Computed values

1. AlCo₃Ta₂ in Cmmm, #65: r2SCAN meta-GGA heat of formation -0.18 eV atom⁻¹
2. Ga₂Rh in P4/mmm, #123: DFT (PBEsol) heat of formation -0.49 eV atom⁻¹